First-principles data

Q: What does rev-vdW-DF2 give for Al(acac)Cl2 adsorbed on Al/Cu-terminated θ-CuAl2(101) (acac: acetylacetonate) (remark: this method missed its lab check on binding energies; some starts fell apart, so it may be short-lived)?
A: The harmonic Gibbs free energy of adsorption at 10 Pa and 200 °C is 0.40 eV, the harmonic Gibbs free energy of adsorption at 10 Pa and 300 °C is 0.71 eV and the harmonic Gibbs free energy of adsorption at 10 Pa and 400 °C is 1.02 eV.

Q: What does RPBE//rev-vdW-DF2 give for NiCp(NO) adsorbed on Al-terminated NiAl(100) (remark: the same calculation in rev-vdW-DF2 missed its lab check on binding energies; an adsorbate's ring lies on the surface, and has nearly left its metal)?
A: The harmonic Gibbs free energy of adsorption at 10 Pa and 200 °C is -0.80 eV, the harmonic Gibbs free energy of adsorption at 10 Pa and 300 °C is -0.51 eV and the harmonic Gibbs free energy of adsorption at 10 Pa and 400 °C is -0.23 eV.